Calculated properties

formula & case & functional & remark & log10(k_reverse [s⁻¹]) at 125 °C, incl. ZPE & log10(k_reverse [s⁻¹]) at 400 °C, incl. ZPE \\
\hline
N vacancy near the Si3N4/GaN interface, polar faces of GaN & 6.0 Å into the GaN from interface 2, the N face, (000-1), of GaN against Si3N4, total charge +2, reaction: H in the N vacancy → the vacancy + H on a nearby anion & HISS + transition-state theory with a kT/h prefactor & one path at one site in one model; the products have a lower arrangement; not checked against measurements & 1.7 & 6.5 \\